First-principles data

At the DFT-r2SCAN level, Mo5N4 (Pnma) shows a magnetic moment of 0.00 μB/atom.